Calculated properties

Formula  Case  Functional  Remark  Energy of the pre-reaction complex relative to the gas-phase molecule and the bare glass [eV]
glassy SiO_x at x = 1.75 (Si40O70 structural model)  reaction Si-O + HCl → Si-Cl + H-O of one molecule with one Si-O bond, at one 1.62 Å bond picked as typical, with the attacked Si bonded to 4 O, and the leaving O to 2 Si at an angle of 127° to the bond  r²SCAN on r²SCAN+rVV10 geometries  not checked against measurements; the glass is a bond-switching model  0.04
amorphous As2Se3  reaction As-Se + HF → As-F + H-Se of one molecule with one As-Se bond, at one 2.43 Å bond picked for a low product, with the attacked As bonded to 3 Se, and the leaving Se to 2 As at an angle of 88° to the bond  r²SCAN+rVV10  not checked against measurements; a learned potential made the glass  -0.45
amorphous GeSe2  reaction Se-Se + HCl → Se-Cl + H-Se of one molecule with one Se-Se bond, at one 2.44 Å bond picked as typical, with the attacked Se bonded to 1 Ge and 1 Se, and the leaving Se to 1 Ge and 1 Se at an angle of 93° to the bond  rev-vdW-DF2 on r²SCAN+rVV10 geometries  not checked against measurements; a learned potential made the glass  -0.48
amorphous La2Si2O7  reaction La-O + CH3OH → La-OCH3 + H-O of one molecule with one La-O bond, at one 2.64 Å bond picked as typical, with the attacked La bonded to 8 O, and the leaving O to 1 Si and 3 La at angles of 94°, 98° and 113° to the bond  r²SCAN+rVV10  not checked against measurements; a learned potential made the glass; other bonds change too; the search is unsure in glasses with a metal  0.69
a-SiOCN (11 at.% H, Si40O40N18C10H14 supercell)  reaction Si-C + HCl → Si-Cl + H-C of one molecule with one Si-C bond, at one 2.03 Å bond picked for a low transition state, with the attacked Si bonded to 1 O, 1 N and 2 C, and the leaving C to 4 Si at angles of 99°, 115° and 116° to the bond  PBE0-D3(BJ) on r²SCAN+rVV10 geometries  not checked against measurements; the glass is a bond-switching model  -0.57
a-HfSiO4  reaction Hf-O + CH3OH → Hf-OCH3 + H-O of one molecule with one Hf-O bond, at one 2 Å bond picked for a low transition state, with the attacked Hf bonded to 6 O, and the leaving O to 1 Si and 1 Hf at an angle of 164° to the bond  rev-vdW-DF2 on r²SCAN+rVV10 geometries  not checked against measurements; a learned potential made the glass; other bonds change too; the search is unsure in glasses with a metal  -0.70
a-GeSe  reaction Ge-Se + H2 → Ge-H + H-Se of one molecule with one Ge-Se bond, at one 2.4 Å bond picked as typical, with the attacked Ge bonded to 2 Se and 2 Ge, and the leaving Se to 2 Ge at an angle of 96° to the bond  PBE0-D3(BJ) on r²SCAN+rVV10 geometries  not checked against measurements; a learned potential made the glass  -0.02
a-WO3  reaction W-O + HCl → W-Cl + H-O of one molecule with one W-O bond, at one 1.69 Å bond picked as typical, with the attacked W bonded to 5 O, and the leaving O to 1 W  rev-vdW-DF2 on r²SCAN+rVV10 geometries  not checked against measurements; a learned potential made the glass; its cells are open ones, with large voids; the search is unsure in glasses with a metal  0.17
hydrogenated amorphous silicon carbide (a-SiC:H, 42 at.% H, Si40C44H60 cell)  reaction Si-H + H2S → Si-SH + H2 of one molecule with one Si-H bond, at one 1.51 Å bond picked as typical, with the attacked Si bonded to 1 H and 3 C, and the leaving H to 1 Si  PBE0-D3(BJ) on r²SCAN+rVV10 geometries  not checked against measurements; the glass is a bond-switching model  -0.04